DFT results

1. amorphous Ga-Sn oxide (Ga:Sn = 1:1): hybrid DFT (HSE06) (remark: a learned potential made the glass; not checked against measurements) Ga character of the lowest unoccupied state 15 %, Sn character of the lowest unoccupied state 30 %, O character of the lowest unoccupied state 55 %